Computed values

[HSEsol] LiCuInGaO4 (space group No. 156) (remark: doubtful: it includes the strain energy of another functional's geometry): alloy formation enthalpy from the P-3m1 parent compounds Cu2InGaO4 and Li2InGaO4 = -0.941 meV per atom